DFT results

4H-SiC, (Sc_Si + P_Si) complex, 4H, q = +1, C1 defect symmetry; HSE06 at r2SCAN's lattice; mean P–C distance (defect P to 2 C neighbours): 1.781 Å